DFT results

1. a-Al2O3-TiO2-BaO (molar ratio 51.5:28.8:19.7): r2SCAN+rVV10 (remark: a learned potential made the glass) density ρ 3.67 g/cm3